DFT results

HSE06 run on orthorhombic Cs2GeSb2 [Ibam, orthorhombic] finished: theoretical VBM–CBM gap = 1.05 eV
r2SCAN+rVV10 run on triclinic Sm4(HO2)(SeO3)4(OH)3·4H2O [P1, triclinic] (remark: 4f levels left out) finished: theoretical VBM–CBM gap = 4.31 eV
r2SCAN+rVV10 run on triclinic RbKPbSnBr2Cl4 [P-1, triclinic] finished: E_f = -1.59 eV/atom
r2SCAN run on SrZnO2 [Pnma], (011) surface finished: γ_surf = 1.21 J m⁻²
r2SCAN+rVV10 run on rhombohedral PdSnTe3 [R-3m, rhombohedral] finished: E_f = -0.31 eV/atom
r2SCAN+rVV10 run on monoclinic TlCuSc2SeS3 [P2/m, monoclinic] finished: G = 36 GPa, elastic modulus = 90 GPa
PBEsol run on cubic antiperovskite Ca3SiO, (210) face finished: γ_surf = 1.11 J m⁻²
r2SCAN+rVV10 run on tetragonal HgIn2SnP4 [P-42m, tetragonal] finished: net magnetic moment μ = 0.00 μB per atom
HSE06 run on tetragonal YAl3S6 [P4/ncc, tetragonal] finished: theoretical direct band gap = 4.12 eV
r2SCAN run on trigonal Pd3Ga2Sn4 [P-3m1, trigonal] finished: E_f = -0.35 eV/atom
r2SCAN run on monoclinic SnGeI4 [P2/m, monoclinic] finished: E_f = -0.41 eV/atom
r2SCAN+rVV10 run on rhombohedral Hg2TeSe [R3m, rhombohedral] finished: G = 12 GPa, elastic modulus = 33 GPa
r2SCAN run on Mn3In2Te3O18 [R32] (remark: the magnetic order is undecided) finished: maximum atomic magnetic moment μ_max = 2.41 μB, magnetic polarization J = 0.12 T, FM stabilisation energy against the most favourable competing order = -4 meV per magnetic atom
r2SCAN+rVV10 run on tetragonal LaI2F [I4/m, tetragonal] finished: mass per unit volume = 4.66 g cm⁻³, signed distance to the hull of all other phases (positive above) = 99 meV/atom, cohesive energy of the solid = 4.63 eV/atom
r2SCAN run on trigonal Sr2Ag3Se4 [P-3m1, trigonal] finished: G = 14 GPa, elastic modulus = 38 GPa
PBEsol run on hexagonal ReOs3 [P63/mmc, hexagonal] finished: V/N = 14.0 Å³ per atom
optB86b-vdW run on InS2 [P-3m1] finished: theoretical VBM–CBM gap = 0.00 eV
r2SCAN run on orthorhombic ScNbO4 [Cmcm, orthorhombic] finished: bulk modulus = 80 GPa
HSE06, as a correction to r2SCAN+rVV10 run on monoclinic CrWO6 [P21/c, monoclinic], (100) face (remark: the crystal distorts in a learned potential) finished: ionisation energy calculated with HSE06 = 9.69 eV, HSE06 electron affinity of the most stable surface = 6.30 eV
r2SCAN run on orthorhombic TiMn6Al5 [Immm, orthorhombic] finished: bulk modulus = 95 GPa
r2SCAN run on hexagonal YZrOs4 [P63mc, hexagonal] finished: E_f = -0.36 eV/atom
r2SCAN+rVV10 run on triclinic W3SeF16 [P1, triclinic], neutral W monovacancy, under tungsten-rich conditions finished: E_form = 4.70 eV
r2SCAN run on tetragonal Li4Zn3S5 [I-4m2, tetragonal] finished: G = 36 GPa, elastic modulus = 91 GPa
the study of a defect (r2SCAN+rVV10, against HSE06's band edges, with one trapped carrier's self-interaction removed) run on orthorhombic LaTeCl [Pnma, orthorhombic], S dopant on a Cl site finished: defect formation enthalpy at mid-gap EF under the growth conditions most favourable to the defect = 0.19 eV